DFT results

Task: estimate the HSE06 hybrid DFT result for Nb on Zr's site next to Sr on Zr's site in monoclinic ZrO2 (P21/c) (charge 0, spin 1/2, about C1 symmetry, nucleus: Zr with 7 O at 2.04 to 2.32 Å, 3.91 Å from the atom with the most spin) (remark: this charge is never the stable one; the isotropic part is numerically unsure by about 3 MHz; the isotropic part lacks core polarization).
Answer: smallest-magnitude principal value of the ⁹¹Zr hyperfine tensor -3.72 MHz, A(⁹¹Zr) principal value (middle in magnitude) -3.80 MHz and largest-magnitude principal value of the ⁹¹Zr hyperfine tensor -14.2 MHz

Q: What does HSE06 hybrid DFT give for the complex formed by an oxygen interstitial and a zirconium substitutional on silicon in quartz (silica) (P3221, #154) (charge +1, spin 1/2, about C1 symmetry, nucleus: Zr with 6 O at 1.89 to 2.52 Å, part of the defect, 2.32 Å from the atom with the most spin) (remark: the isotropic part is numerically unsure by about 3 MHz; the isotropic part lacks core polarization)?
A: The smallest-magnitude principal value of the ⁹¹Zr hyperfine tensor is 1.99 MHz, the A(⁹¹Zr) principal value (middle in magnitude) is 3.09 MHz and the largest-magnitude principal value of the ⁹¹Zr hyperfine tensor is 3.27 MHz.

Task: estimate the HSE06 hybrid DFT result for the complex formed by a silicon substitutional on hafnium and a nitrogen substitutional on oxygen in HfZrO4 (HZO) (Pc, #7) (polar orthorhombic phase, Hf and Zr in alternate (001) planes, charge +2, spin 1/2, on the O site with 2 Hf and 2 Zr at a mean 2.19 Å, about C1 symmetry, nucleus: Zr with 6 O at 2.00 to 2.17 Å and 1 N at 2.39 Å, 2.39 Å from the atom with the most spin) (remark: the isotropic part is numerically unsure by about 3 MHz; the isotropic part lacks core polarization).
Answer: smallest-magnitude principal value of the ⁹¹Zr hyperfine tensor 4.37 MHz, A(⁹¹Zr) principal value (middle in magnitude) 4.61 MHz and largest-magnitude principal value of the ⁹¹Zr hyperfine tensor 5.41 MHz

Q: What does HSE06 hybrid DFT give for the complex formed by a zirconium substitutional on gallium and a calcium substitutional on gallium in monoclinic gallium oxide (charge +1, spin 1/2, on the Ga site with 6 O at a mean 2.00 Å and the Ga site with 6 O at a mean 2.00 Å, about C1 symmetry, nucleus: Zr with 6 O at 1.96 to 2.18 Å, part of the defect, 5.15 Å from the atom with the most spin) (remark: the isotropic part is numerically unsure by about 3 MHz; the isotropic part lacks core polarization)?
A: The smallest-magnitude principal value of the ⁹¹Zr hyperfine tensor is -0.06 MHz, the A(⁹¹Zr) principal value (middle in magnitude) is 0.07 MHz and the largest-magnitude principal value of the ⁹¹Zr hyperfine tensor is 0.07 MHz.